DFT results

1. hexagonal GaPdHf (P-62m): AM05 formation energy -0.75 eV atom⁻¹
2. monoclinic CH7P7O4 (Pc), at 4.5 GPa: rVV10 distance from P to its farthest first-shell neighbor 2.293 Å, relative volume variation -17.22 %